(11-20)-oriented AlGeP surface (P3m1), 3.9 Å thin film; PBEsol; E_vac − E_VBM 5.3 eV
InSbSe, Pb replacing Sb (site 2 of 2) in a sheet, site fraction 1/12; r²SCAN+rVV10 (remark: doubtful); E_vac − E_VBM 5.2 eV
GdScO3 (P21/m), (001) surface, 12.0 Å film; r²SCAN; E_vac − E_VBM 5.7 eV
CaMg2AsSb (P3m1), (11-20) surface, 11.2 Å film; HSEsol; E_vac − E_VBM 4.7 eV
(100)-oriented ordered Mg0.5Hg0.5Te surface (Pmn21), 11.5 Å thin film; SCAN+rVV10; E_vac − E_VBM 5.5 eV
Hf3Zr2S4Se6 (Cm), sheet, 2 layers; rVV10; E_vac − E_VBM 5.9 eV
In2Te5(II), 2D form, thickness 1 layer; rVV10; E_vac − E_VBM 5.1 eV
HfZrTiS6, Cl replacing S (next to 2 Hf and 1 Zr) in a sheet, 3.33% Cl doping; TM; E_vac − E_VBM 5.5 eV
(110)-oriented CsClF surface (I4/mmm), 6.0 Å thin film; vdW-DF2; E_vac − E_VBM 6.0 eV
(010)-oriented SrBiO2Br surface (P21/m), 10.6 Å thin film; r²SCAN; E_vac − E_VBM 5.4 eV
(11-20)-oriented delafossite ScCuO2 surface (R-3m), 4.8 Å thin film; HSE06; E_vac − E_VBM 4.9 eV
(110)-oriented Fr2Se3 surface (Cmc21), 6.5 Å thin film; r²SCAN+D3(BJ); E_vac − E_VBM 3.8 eV
PtSe2Br2, neutral Se-on-Br antisite in a sheet, calculated in a cell of 20 atoms; HISS (remark: doubtful); E_vac − E_VBM 6.7 eV
VSe2 (P-6m2), 2D form, 3 ML; r²SCAN+D3(BJ) (remark: doubtful); E_vac − E_VBM 5.6 eV
(11-20)-oriented ULa2O6 surface (P-3m1), 7.8 Å thin film; HISS+SOC; E_vac − E_VBM 5.9 eV
(100)-oriented Rb2HgGeSe4 surface (I-4), 15.5 Å thin film; N12-SX; E_vac − E_VBM 5.6 eV